DFT results

Within rev-vdW-DF2, a parallel bilayer of CdI2-type ZnBr2 on GaSe in AbbA AbC stacking (sites lettered from the bottom, anions in capitals, strained to a common lattice) (remark: not checked against measurements; sensitive to the choice of valence shells) is found to have an energy difference from the AbbA BcA-stacked bilayer of 58.06 meV per unit cell and a d_int (distance between the layers' facing atomic planes) of 3.843 angstrom.
a bilayer of PtSSe (S-Pt-Se from the bottom) on GaS midway between AbbA BcA and AbbA CaB stacking (sites lettered from the bottom, anions in capitals, strained to a common lattice) was studied in HSE06-D3(BJ) on r2SCAN+rVV10 geometries (remark: not checked against measurements; sensitive to the layer spacing, which this method didn't relax), where its energy difference from the AbbA BcA-stacked bilayer equals 31.04 meV per unit cell.